Task: estimate the r2SCAN with spin–orbit coupling result for K₃In(IO₃)₆ (No. 2).
Answer: valence-band spin splitting 0.00 meV, k-linear spin-splitting coefficient of the valence band 0.00 eV Å, CB spin splitting 0.00 meV and conduction band spin splitting parameter α_c 0.00 eV Å

Q: What does r2SCAN with spin–orbit coupling give for C8H17N3O4 (P21)?
A: The valence-band spin splitting is 0.00 meV and the CB spin splitting is 0.00 meV.

Task: estimate the r2SCAN with spin–orbit coupling result for CaGeO3 perovskite (Pnma).
Answer: valence-band spin splitting 0.00 meV, k-linear spin-splitting coefficient of the valence band 0.00 eV Å, CB spin splitting 0.00 meV and conduction band spin splitting parameter α_c 0.00 eV Å

Q: What does r2SCAN with spin–orbit coupling give for C28H36N2 (P-1)?
A: The valence-band spin splitting is 0.00 meV, the k-linear spin-splitting coefficient of the valence band is 0.00 eV Å, the CB spin splitting is 0.00 meV and the conduction band spin splitting parameter α_c is 0.00 eV Å.

Q: What does r2SCAN with spin–orbit coupling give for borane trimethylamine complex (C₃H₁₂BN) (No. 14)?
A: The valence-band spin splitting is 0.00 meV, the k-linear spin-splitting coefficient of the valence band is 0.00 eV Å, the CB spin splitting is 0.00 meV and the conduction band spin splitting parameter α_c is 0.00 eV Å.

Task: estimate the r2SCAN with spin–orbit coupling result for Rb₃Ca₂SnCl₉ (No. 164).
Answer: valence-band spin splitting 0.00 meV, k-linear spin-splitting coefficient of the valence band 0.00 eV Å, conduction-band split-off energy 0.37 eV, CB spin splitting 0.00 meV and conduction band spin splitting parameter α_c 0.00 eV Å

Task: estimate the r2SCAN with spin–orbit coupling result for Ca2AuSb (Fm-3m).
Answer: valence-band spin splitting 0.00 meV, k-linear spin-splitting coefficient of the valence band 0.00 eV Å, CB spin splitting 0.00 meV and conduction band spin splitting parameter α_c 0.00 eV Å

Q: What does r2SCAN with spin–orbit coupling give for K6RaBr8 (Fm-3m)?
A: The valence-band spin splitting is 0.00 meV, the k-linear spin-splitting coefficient of the valence band is 0.00 eV Å, the CB spin splitting is 0.00 meV and the conduction band spin splitting parameter α_c is 0.00 eV Å.

Task: estimate the r2SCAN with spin–orbit coupling result for C13H9Cl2NO3S (P-1).
Answer: valence-band spin splitting 0.00 meV, k-linear spin-splitting coefficient of the valence band 0.00 eV Å, CB spin splitting 0.00 meV and conduction band spin splitting parameter α_c 0.00 eV Å

Task: estimate the r2SCAN with spin–orbit coupling result for RbAg₂IrCl₆ (No. 148).
Answer: valence-band spin splitting 0.00 meV, k-linear spin-splitting coefficient of the valence band 0.00 eV Å, CB spin splitting 0.00 meV and conduction band spin splitting parameter α_c 0.00 eV Å

Q: What does r2SCAN with spin–orbit coupling give for Bi₆ZrO₈(PO₄)₂ (No. 5)?
A: The valence-band spin splitting is 0.00 meV, the CB spin splitting is 26 meV and the conduction band spin splitting parameter α_c is 0.37 eV Å.

Task: estimate the r2SCAN with spin–orbit coupling result for AgC4N3 (Ima2).
Answer: valence-band spin splitting 7 meV and CB spin splitting 0.00 meV

Q: What does r2SCAN with spin–orbit coupling give for K2TlPaSe4 (P2/m)?
A: The valence-band spin splitting is 0.00 meV, the k-linear spin-splitting coefficient of the valence band is 0.00 eV Å, the CB spin splitting is 0.00 meV and the conduction band spin splitting parameter α_c is 0.00 eV Å.

Task: estimate the r2SCAN with spin–orbit coupling result for C₂₄H₁₈N₆ (No. 2).
Answer: valence-band spin splitting 0.00 meV, k-linear spin-splitting coefficient of the valence band 0.00 eV Å, CB spin splitting 0.00 meV and conduction band spin splitting parameter α_c 0.00 eV Å

Task: estimate the r2SCAN with spin–orbit coupling result for Na2HfTe3O12 (R-3m).
Answer: valence-band spin splitting 0.00 meV, k-linear spin-splitting coefficient of the valence band 0.00 eV Å, CB spin splitting 0.00 meV and conduction band spin splitting parameter α_c 0.00 eV Å

Q: What does r2SCAN with spin–orbit coupling give for Ga₂SeS₂ (No. 109)?
A: The valence-band spin splitting is 0.00 meV and the CB spin splitting is 0.00 meV.